DFT results

At the r2SCAN level, neutral vanadium on the molybdenum site (site 1 of 4) in V$_{3}$Mo$_{5}$N$_{8}$ (#10) (pure-element reservoirs, 32-atom supercell) shows a ΔE$_{f}$ of -1.67 eV. According to r2SCAN, La$_{8}$AsP$_{3}$Se$_{4}$ (#5) has a ρ of 5.825 g/cc, a nearest-neighbor distance averaged over all atoms of 3.004 Å, a lattice parameter along the a axis of 8.640 Å, a lattice parameter b of 17.23 Å, a c-axis lattice parameter of 7.455 Å and a β angle of the conventional unit cell of 125.0 °. According to LDA, Sc4AsP2Se (P4/mmm) has a DOS near E$_{F}$ (about ±0.4 eV) of 0.239 states/eV per atom and an energy relative to the composition-weighted average of Sc$_{4}$As$_{3}$Se and Sc$_{4}$P$_{3}$Se in their Pm$\bar{3}$m forms of 5.868 meV atom⁻¹. According to TM, a tantalum substitutional on antimony (next to 6 Se) in Sb$_{2}$Se$_{2}$Te (#160) (1-in-14 replacement) (remark: doubtful: it includes the strain energy of another functional's geometry) has a substitution energy E$_{sub}$ of 0.10 eV. According to r2SCAN, a 2D form of MnPt$_{2}$Se$_{6}$ has a lattice parameter along the a axis of 3.665 Å, a lattice parameter b of 18.94 Å and a thickness d from the bottommost to the topmost atom of 2.735 Å. According to PBEsol, HfTiSe4 (Imma) has a G$_{VRH}$ of 25.01 GPa, a Young's modulus E in the Hill approximation of 62.80 GPa, a Voigt-Reuss-Hill Poisson ratio ν$_{VRH}$ of 0.256, a polycrystalline P-wave velocity of 3.411 km/s, a transverse acoustic velocity v$_{T}$ in polycrystalline form of 1.954 km/s and a Debye characteristic temperature from elastic data of 227.5 K. At the BEEF-vdW level, the (110) face of VPt$_{4}$ (#87) (film 13.0 angstroms in thickness) (remark: doubtful: it includes the strain energy of another functional's geometry) shows a surface energy per unit area of 2.06 J/m2. According to SevenNet-0 (machine-learned potential), Ir$_{2}$BiO$_{6}$ (#162) (remark: not the ground state) has a G$_{VRH}$ of 37.26 GPa, a Young's modulus E in the Hill approximation of 100.5 GPa, an elastic modulus C$_{11}$ of 201.1 GPa, an elastic modulus C$_{12}$ of 127.5 GPa, an elastic modulus C$_{13}$ of 87.44 GPa and an elastic modulus C$_{33}$ of 98.74 GPa. At the MS-B86bl level, the (100) face of CeRuAsO (#129) (film 4.1 angstroms in thickness) (remark: doubtful: it includes the strain energy of another functional's geometry) shows a surface energy per unit area of 1.29 J/m2. At the r2SCAN+rVV10 level, a gold substitutional on tin in Sr$_{2}$SnO$_{4}$ (strontium orthostannate) (#138) (1-in-4 replacement) shows a total magnetization of the cell of 1 Bohr magnetons and a max. atomic spin moment m$_{s}$ of 0.391 Bohr magnetons. According to r2SCAN+SOC, a neutral missing magnesium atom (site 2 of 3) in Mg$_{5}$Pd (#123) (24-atom simulation cell) has a DOS near E$_{F}$ (about ±0.4 eV) of 0.351 states/eV per atom. At the PBEsol level, the (100) face of MnAlGe (manganese aluminum germanide) (#62) (film 12.4 angstroms in thickness) (remark: doubtful) shows a surface energy per unit area of 2.16 J/m2.